When Sr on Hf's site in monoclinic HfO2 in P21/c (net spin 0 μB at charge 0 and 1 μB at charge -1, in a metastable form at charge 0) is calculated with DD-r²SCAN (remark: one charge is never the lowest (negative U); the host also self-traps holes; such values missed their lab check), the vertical absorption energy for exciting a valence band electron to the defect at charge 0 is 5.86 eV.
When As on Si's site in beta-Si3N4 in P63/m (net spin 0 μB at charge -1 and 1 μB at charge -2) is calculated with HISS (remark: it has rearranged away from the named sites; one charge is never the lowest (negative U); such values missed their lab check), the vertical absorption energy for exciting an electron from the defect at charge -2 to the conduction band is 2.98 eV and the vertical emission energy for recombination of a valence band hole with the defect in charge state -2 is 3.64 eV.
We ran HISS on the Re_Ga defect in ZnGaInO4 in #10 (cation-ordered structure, total magnetic moment 2 μB for q = +2 and 3 μB for q = +1) (remark: such values missed their lab check) and found that its vertical absorption energy for exciting an electron from the defect at charge +1 to the conduction band is 2.40 eV and its vertical emission energy for recombination of a valence band hole with the defect in charge state +1 is 1.65 eV.
We ran DFT-r2SCAN on the V_Si–H_i center in Si (total magnetic moment 1 μB for q = 0 and 2 μB for q = -1) (remark: the spin is unsure; such energies were too low in their lab check) and found that its vertical absorption energy for exciting an electron from the defect at charge -1 to the conduction band is 0.39 eV, its vertical emission energy for recombination of a valence band hole with the defect in charge state -1 is 0.38 eV and its vertical absorption energy for exciting a valence band electron to the defect at charge 0 is 0.74 eV.
When the Ru_Zr defect in monoclinic ZrO2 in #14 (total magnetic moment 2 μB for q = +2 and 3 μB for q = +1) is calculated with HISS (remark: the spin is unsure; a lower electronic state was found; the host also self-traps holes; such values missed their lab check), the vertical absorption energy for exciting a valence band electron to the defect at charge +2 is 2.32 eV.
We ran HISS on the F_O defect in α-quartz SiO2 in #154 (total magnetic moment 0 μB for q = +1 and 1 μB for q = 0) (remark: one charge is never the lowest (negative U); such values missed their lab check) and found that its vertical absorption energy for exciting an electron from the defect at charge 0 to the conduction band is 6.11 eV and its vertical emission energy for recombination of a valence band hole with the defect in charge state 0 is 2.86 eV.
When the Te_O defect in beta-Ga2O3 in #12 (O site surrounded by 3 Ga atoms averaging 1.91 Å away, m_tot(q = +4) = 0 μB, m_tot(q = +3) = 1 μB) is calculated with DFT-HSE06 (remark: the same atoms are lower as another defect; a lower electronic state was found; one charge is never the lowest (negative U); such energies were too low in their lab check), the vertical absorption energy for exciting an electron from the defect at charge +3 to the conduction band is 4.14 eV.
When the Pt_Ge defect in Ge (total magnetic moment 0 μB for q = 0 and 1 μB for q = -1) is calculated with DFT-r2SCAN (remark: the spin is unsure; such energies were too low in their lab check), the vertical absorption energy for exciting an electron from the defect at charge -1 to the conduction band is 0.13 eV, the vertical emission energy for recombination of a valence band hole with the defect in charge state -1 is 0.32 eV and the vertical absorption energy for exciting a valence band electron to the defect at charge 0 is 0.41 eV.